DFT results

With r²SCAN, we obtain for Co3AlCu2 [Amm2] (remark: doubtful: it includes the strain energy of another functional's geometry) a formation energy of -0.05 eV/atom.